Er7Po2Si2 (Imm2), element: F / r²SCAN / unsigned volume change on fluorine uptake, per atom taken up 3.7 Å^3